Na3Tb2SbTe6 (C2/m) by r2SCAN+rVV10 shifted to the HSE06 gap (remark: 4f levels left out) => calculated onset above band gap 0.13 eV, onset of direct absorption at 10 per μm 2.46 eV, direct absorption at 589 nm 0.00 per μm, efficiency of an ideal solar cell 0.5 μm thick by direct absorption 13.6 %
SrCaPdO3 (C2/m) by r2SCAN shifted to the HSE06 gap => calculated onset above band gap 1.20 eV, onset of direct absorption at 10 per μm 3.46 eV, direct absorption at 589 nm 0.00 per μm, efficiency of an ideal solar cell 0.5 μm thick by direct absorption 2.4 %
YInTe2 (P3m1) by r2SCAN+rVV10 shifted to the HSE06 gap => calculated onset above band gap 1.09 eV, onset of direct absorption at 10 per μm 2.28 eV, direct absorption at 589 nm 0.96 per μm, efficiency of an ideal solar cell 0.5 μm thick by direct absorption 7.9 %
CsErCdTe3 (Cmcm) by r2SCAN+rVV10 shifted to the HSE06 gap (remark: 4f levels left out) => calculated onset above band gap 0.16 eV, onset of direct absorption at 10 per μm 3.00 eV, direct absorption at 589 nm 0.00 per μm, efficiency of an ideal solar cell 0.5 μm thick by direct absorption 13.2 %
KHgMnBr5 (C2/c) by r2SCAN+U+rVV10 shifted to the HSE06 gap => calculated onset above band gap 0.24 eV, onset of direct absorption at 10 per μm 3.20 eV, direct absorption at 589 nm 0.00 per μm, efficiency of an ideal solar cell 0.5 μm thick by direct absorption 7.1 %
CsAg5Te3 (P42/mnm) by r2SCAN+rVV10 shifted to the HSE06 gap => calculated onset above band gap 0.26 eV, onset of direct absorption at 10 per μm 1.98 eV, direct absorption at 589 nm 13 per μm, efficiency of an ideal solar cell 0.5 μm thick by direct absorption 13.6 %
MnTh2N4 (I4/mmm) by r2SCAN shifted to the HSE06 gap => calculated onset above band gap 0.38 eV, onset of direct absorption at 10 per μm 1.34 eV, direct absorption at 589 nm 21 per μm, efficiency of an ideal solar cell 0.5 μm thick by direct absorption 13.2 %
HoMoB4 (Pbam) by r2SCAN shifted to the HSE06 gap (remark: 4f levels left out) => calculated onset above band gap 0.15 eV, onset of direct absorption at 10 per μm 0.97 eV, direct absorption at 589 nm 54 per μm, efficiency of an ideal solar cell 0.5 μm thick by direct absorption 13.8 %